| Formula | Case | Method | WBI of the Ga–N bond to the leaving group | Intrinsic atomic orbital partial charge on the central gallium atom [e] | IAO atomic charge on the departing N atom [e] |
|---|---|---|---|---|---|
| second TS in the aqueous Ga-N bond-breaking reaction between HF and the Ga(NH2)2(NH3)-NHGa(NH2)2(NH3) cluster model of GaN | 3 further explicit waters, etchant at 1 mol/L, a path on which the metal first binds the new group; at this point: Ga-N breaks | ωB97M-V/SMD//B3LYP-D4 | 0.11 | 1.25 | -1.00 |
| reaction intermediate for cleavage of the Ga–N bond in GaCl2(H2O)-NHGa(OH)2(H2O) (GaN cluster model) by H3PO4 in aqueous solution | 3 further explicit waters, etchant at 1 mol/L, a path on which the metal first binds the new group; at this point: with the bond whole and a new group other than water on the metal | ωB97M-V/SMD//B3LYP-D4 | 0.55 | 1.04 | -0.95 |